{"formula": "Al3Fe4Mn", "sg": "P4/mmm", "case": "+2% strain applied along the [001] axis", "xc": "PET-OMat-S (machine-learned potential)", "strain energy E_s [meV/atom]": 1.980, "axial stress under uniaxial loading (tensile positive) [GPa]": 2.706}